{"compound": "diamond-cubic Ge", "space_group": "Fd-3m", "system": "Bi_Ge–Al_Ge complex, at the measured lattice, charge 0, atom: Bi with 1 Al at 2.68 Å and 3 Ge at 2.68 Å, part of the defect", "method": "PBEsol ΔSCF on r²SCAN geometries", "remark": "such values missed their lab check, which had only other elements; one k-point can split like atoms by about 0.3 eV; the frozen core may make Bi's shifts too large", "core-level Bi 4f binding-energy shift (relative to Bi on Ge's site at charge +1) [eV]": -0.40}